Computed values

Compound	Case	Theory	Remark	Lowest removal energy found among the sites, with any ligands supplied by the surface [eV]
Ge(110), with one H on each top Ge atom, after replacing 6.6 H per nm² by Cl	removal of one surface atom as GeCl(g), 1.36 nm² cell	RPBE//r2SCAN+rVV10	not checked against measurements; an upper bound	2.35